Calculated properties

crystal; system; theory; remark; stable charge from the valence band maximum to the conduction band minimum of Si₀.₇₅Ge₀.₂₅ [e]
P on Si's site near the interface of HfO2/SiO2 on Si0.75Ge0.25(001) strained to Si; 7.3 Å into the Si0.75Ge0.25 from interface 1, the upper (001) face of Si0.75Ge0.25 against SiO2; r2SCAN; "one site in one model; shallow levels aren't counted"; 1
a Si dangling bond (backed by three O) with added Br near the interface of SiO2 on Si0.75Ge0.25(110) strained to Si; 4.3 Å into the amorphous SiO2 from interface 2; HISS; "one site in one model; shallow levels aren't counted; a lower structure may be missing"; 0.00